Computed values

## hBN with C on B(0,0) B(1,0) B(1,1) N(0,0) N(1,0) N(2,1) at (0, +1.4)% strain
ΔSCF with r2SCAN results
triplet level above the ground state: 1.42 eV